With PBEsol on HSE06 geometries, we obtain for Ga on As's site next to a vacancy of As in zinc-blende GaAs in F-43m (charge 0, spin 1/2, about C1 symmetry, nucleus: As with 4 Ga at 2.45 to 2.50 Å, 4.12 Å from the atom with the most spin) a quadrupole coupling eQVzz/h of ⁷⁵As of 18.6 MHz and a net spin on the atom (in its Voronoi cell) of 0.059 electrons.